{"formula": "the gas-phase dissociative electron attachment e⁻ + Ge(O)Me → GeO + CH3⁻", "xc": "B2GP-PLYP-D3(BJ)//ωB97X-D3(BJ)", "remark": "not checked against measurements", "Eth (thermochemical, 0 K) [eV]": 0.45}
{"formula": "alpha-quartz SiO2", "sg": "P3221", "case": "C on O's site next to N on O's site, charge 0, spin 1/2, about C1 symmetry, nucleus: Si with 3 O at 1.62 to 1.64 Å and 1 C at 1.86 Å, 1.86 Å from the atom with the most spin", "xc": "DD-PBE0 on HSE06 geometries", "spin-up minus spin-down electron count in the atom's Voronoi cell [electrons]": 0.019}
{"formula": "pre-reactive complex in the gas-phase insertion reaction of InCl3 with SiCl2 to give In(SiCl3)Cl2", "case": "spin singlet", "xc": "ωB97M-V//ωB97X-D3(BJ)", "remark": "not checked against measurements", "enthalpy minus the summed enthalpies of the isolated reactants, all at 298 K [kJ mol⁻¹]": -76.8}
{"formula": "an O vacancy near the interface of amorphous HfO2 on amorphous Al2O3", "case": "0.3 Å into the amorphous Al2O3 from interface 2, at a site bonded to 1 Al + 2 Hf", "xc": "HISS", "remark": "one site in one model; a metastable level in HSE06; the same calculation in HSE06 missed its lab check", "(+1/0) charge transition level above the a-HfO2 VBM [eV]": 3.92}
{"formula": "tetragonal (P42/nmc) Hf0.5Zr0.5O2 with Mg on 3.12% of the cation sites and compensating vacancies on 1.56% of the O sites", "case": "clamped to the polar phase's (001) plane at -1% biaxial strain, in its own lowest orientation, one quasi-random Zr16Hf15MgO63 cell", "xc": "r²SCAN+rVV10", "effective number of nearest neighbors of Mg": 5.1, "average bond distance of Mg to its bonded neighbors [Å]": 2.092, "effective number of nearest neighbors of Hf": 6.6, "average bond distance of Hf to its bonded neighbors [Å]": 2.130, "effective number of nearest neighbors of Zr": 6.7, "average bond distance of Zr to its bonded neighbors [Å]": 2.150}
{"formula": "a-In–Ga–Zn–O with cation ratio In:Ga:Zn = 1:1:4", "case": "O atom (bonded to 1 In and 3 Zn at 1.95 to 2.12 Å), no defects, quench #3", "xc": "r²SCAN with semicore states", "remark": "such values missed their lab check; a learned potential made the glass", "oxygen-17 quadrupolar coupling C_Q [MHz]": 1.48}
{"formula": "CaAg2", "sg": "Imma", "case": "crystal structure from r²SCAN, cell edges a, b, c in order of increasing length", "xc": "r²SCAN+SOC", "resistivity–mean free path product for transport along a, constant-λ approximation [×10⁻¹⁶ Ω m²]": 12.2, "ρ₀λ product along b (constant mean free path approximation) [×10⁻¹⁶ Ω m²]": 19.5, "ρ₀λ product along c (constant mean free path approximation) [×10⁻¹⁶ Ω m²]": 16.1, "resistivity-mean free path product ρλ in the constant-λ approximation (from the orientationally averaged conductivity) [×10⁻¹⁶ Ω m²]": 15.3}
{"formula": "the gas-phase dissociation GeCl2(OEt) → GeCl(OEt) + Cl", "xc": "B2GP-PLYP-D3(BJ)//ωB97X-D3(BJ)", "remark": "not checked against measurements", "bond dissociation energy (BDE) at 0 K [eV]": 1.81}
{"formula": "low-density a-InGaZnO4 model with ρ = 4.75 g·cm⁻³", "case": "O atom (bonded to 1 In, 1 Ga and 1 Zn; 3.20 Å from the defect) at interstitial H (charge +1; as a hydroxyl; nearest metals Ga at 2.4 Å, Zn at 2.5 Å, Zn at 2.7 Å, Zn at 2.7 Å and Zn at 3.2 Å)", "xc": "HSE06 on r²SCAN geometries", "remark": "such values missed their lab check; a learned potential made the glass", "oxygen-17 quadrupolar coupling C_Q [MHz]": 5.54}
{"formula": "a free-standing (111) film of 5 cation layers cut from non-polar orthorhombic (Pbcn) HfO2", "case": "indexed on a 4.9 × 5.7 × 5.2 Å cell, with 2 × (O replaced by NH) on each face per 48 Å² cell", "xc": "PBEsol on r²SCAN+rVV10 geometries", "remark": "not checked against measurements", "energy of the parent bulk crystal relative to the bulk monoclinic (P21/c) phase [meV per cation]": 133.1}
{"formula": "ScNi2Si2", "sg": "I4/mmm", "xc": "RPBE", "remark": "not checked against measurements", "electron-phonon coupling strength λ": 0.333, "a-axis transport EPC constant": 0.361, "λtr,c": 0.382, "ωln (log-averaged phonon frequency) [meV]": 20.7}
{"formula": "CoF(CO)2⁻ formation through loss of neutral CO in DEA to gaseous CoF(CO)3", "xc": "PBE0-D3(BJ)//ωB97X-D3(BJ)", "remark": "not checked against measurements; a ground state's spin is unsure", "Eth (thermochemical, 0 K) [eV]": -0.69}
{"formula": "gaseous [Mo(OH)5]2", "xc": "r²SCAN-D4//PBE0-D3(BJ)", "remark": "a ground state's spin is unsure", "E(BS singlet) − E(triplet) [kJ mol⁻¹]": 0.1}
{"formula": "tetragonal ZrO2", "case": "chromium substitutional on zirconium", "xc": "r²SCAN with HSE06 band edges", "remark": "less sure for a partly filled d or f shell; a charge may not be stable; the host's gap may be too narrow; this method missed its lab check", "(2+/+) charge transition level above the VBM [eV]": 1.80, "(2+/+) charge transition level below the CBM [eV]": 3.91, "(+/0) charge transition level above the VBM [eV]": 1.94, "(+/0) charge transition level below the CBM [eV]": 3.77}
{"formula": "surface reaction cyclo[CH2CH2CHCHCH](ads) → CpH(ads) + H(ads) on Co/Si-terminated CoSi2(110)", "xc": "RPBE//rev-vdW-DF2", "remark": "not checked against measurements", "reaction energy with each species adsorbed separately [eV]": 0.12}
{"formula": "ZnTe", "case": "silver substitutional on zinc", "experiment": "ZnTe (F-43m): defect level above the valence band 110 meV (for Ag, acceptor), defect level above the valence band 0.11 eV (for Ag, deep acceptor)", "xc": "r²SCAN+rVV10 with HSE06 band edges", "remark": "spin-orbit coupling matters here, and is left out; less sure for a partly filled d or f shell; this method missed its lab check", "(0/−) charge transition level above the VBM [eV]": 0.21, "(0/−) charge transition level below the CBM [eV]": 2.11}
{"formula": "3C-SiC", "case": "lithium in an interstitial position, in the most stable geometry along its diffusion pathway", "xc": "PBEsol", "remark": "not checked against measurements", "ΔV_rel (q = +1, EF = EV) [Å³]": 4.9, "ΔV_rel (q = +1, EF = EC) [Å³]": 4.2}
{"formula": "OH/NH-covered β-Si3N4(0001), with 6.0 OH nm⁻² and 6.0 NH nm⁻²", "case": "(cyclopentadienyl)trimethoxohafnium adsorbed, 1.50 nm² supercell", "xc": "transition-state theory on r²SCAN+rVV10", "remark": "not checked against measurements; the slab has a lower form", "Arrhenius Ea for molecular desorption at 250 °C [eV]": 1.19, "base-10 logarithm of the Arrhenius A factor for non-dissociative desorption in s⁻¹ at 250 °C": 21.8, "log10 of the molecular desorption rate constant in s⁻¹ at 150 °C": 7.6, "log10 of the molecular desorption rate constant in s⁻¹ at 250 °C": 10.3, "log10 of the molecular desorption rate constant in s⁻¹ at 350 °C": 12.1}
{"formula": "SiHCl3 adsorbed on the Ni(111) surface", "xc": "optB88-vdW//rev-vdW-DF2", "remark": "the same calculation in rev-vdW-DF2 missed its lab check; some starts fell apart, so it may be short-lived", "adsorption energy ΔE_ads (exothermic negative) [eV]": -0.56, "ΔEf (vs. HCl(g), SiH4(g), H2(g)) [eV]": -3.05}
{"formula": "asymmetric 52.2° grain boundary (3 -4 0)/(2 -11 10) (Σ75) in L12 Al3Sc", "xc": "r²SCAN", "areal excess volume [Å]": 0.44, "minimum Al-Al distance [Å]": 2.51, "smallest distance between an aluminum atom and any scandium atom [Å]": 2.67, "minimum Sc-Sc distance [Å]": 3.15}
{"formula": "amorphous La2Si2O7", "case": "reaction La-O + H2O → La-OH + H-O of one molecule with one La-O bond, at one 2.51 Å bond picked as typical, with the attacked La bonded to 7 O, and the leaving O to 1 Si and 2 La at angles of 97° and 136° to the bond, in the product", "xc": "r²SCAN+rVV10", "remark": "a learned potential made the glass; other bonds change too", "r(La_attacked–O_leaving) [Å]": 3.95, "La–O_mol distance at the attacked La [Å]": 2.27, "interatomic distance between the reacting molecule's O and the migrating H [Å]": 3.38, "d(O_leaving–H_transferred) [Å]": 1.00}
{"formula": "aqueous conversion of [MoF3(OH)2(H2O)]⁻ (distorted octahedral, triplet) to [MoOF3(H2O)2]⁻ (octahedral, singlet)", "case": "H₂O(l) used to balance the equation", "xc": "r²SCAN-D4/SMD//B3LYP-D4 with no outer waters", "remark": "not checked against measurements", "ΔG°(25 °C) [kJ mol⁻¹]": 77.1}
{"formula": "surface reaction SiH3Cl(ad) → SiH2Cl(ad) + H(ad) on the Si termination of C54-TiSi2(111) in the presence of 10.3 preadsorbed Cl atoms per nm²", "case": "surface cell area 1.36 nm²", "xc": "harmonic transition-state theory on RPBE//rev-vdW-DF2", "remark": "the surface itself rearranges; the layer rearranges into a lower form than its reference; the layer has a lower arrangement that the search missed; counts from the reactant's rearranged layer; the top may be too high, as its layer is in a higher form than the reactant's; may include a further rebuilding of the surface; the reactant is unbound in this method, so this means little", "log10(kf/s⁻¹) at 200 °C": -8.7, "log10(kf/s⁻¹) at 300 °C": -5.2, "log10(kf/s⁻¹) at 400 °C": -2.8}
{"formula": "Pca2₁ ZrO2 with 6.25% Ce on the cation sites", "case": "(001) film with εxx = εyy = 0% in the film plane, one Zr30Ce2O64 SQS supercell, all polar units switched together via the tetragonal phase", "xc": "r²SCAN+rVV10", "average displacement of the anions with respect to the cations [Å]": 0.556, "Z* of an anion averaged over its travel [e]": -1.96}